compound  symmetry  method  result
Ba4AgAu  P4/mmm  DFT (r2SCAN)  interband ε2 (0.5 eV) 43; interband ε2 (0.75 eV) 24; interband ε2 (1 eV) 23; interband ε2 (1.25 eV) 20; interband ε2 (1.5 eV) 13; interband ε2 (2 eV) 3.9
La₄MgAg₃ intermetallic  No. 47  DFT (r2SCAN)  unscreened plasma energy of free electrons 3.62 eV; least unscreened plasma energy over polarisations 3.28 eV; lowest plasmon 10.76 eV; plasmonic quality −ε1/ε2 at 633 nm 0.32; sunlight absorbed by an opaque piece 40 %; daylight through a 10 nm film 32 %
CaMg₂Ag₄Al intermetallic  No. 166  DFT (r2SCAN)  energy of formation -0.16 eV per atom
KGdPo₂  No. 166  r2SCAN+rVV10 shifted to the HSE06 gap  refractive index at long wavelengths 2.69; electronic permittivity 7.25; refractive index at 589 nm 3.28; birefringence at long wavelengths 0.234; birefringence at 589 nm 0.595; onset of direct absorption at 1 per μm 1.97 eV